DFT results

Crystal, Symmetry, Functional, Magnetic moment per atom [μB per atom]
KIr2As2, I4/mmm, DFT-r2SCAN, 0.00
Al9AuPt8Ta8Hf, P31m, DFT-r2SCAN, 0.00
GaGeSiP, Cc, r2SCAN+rVV10, 0.00
GaPHI, P3m1, HSE06+D3, 0.00
Cu5GaTe4, I-42m, r2SCAN+rVV10, 0.00
La2Bi2Ti3O12, Aea2, r2SCANh, 0.00
BaSrPH, P21/c, r2SCAN+rVV10, 0.00
GaHg2Te3I, Cm, r2SCAN+rVV10, 0.00
BeTl2SiS4, C2, DFT-r2SCAN, 0.00
ordered Hf0.5Zr0.5O2, Cmmm, DFT-r2SCAN, 0.00
Zr5IrSb3, P63/mcm, DFT-r2SCAN, 0.00
Na8Li(CN2)3(N3)3, R3m, DFT-r2SCAN, 0.00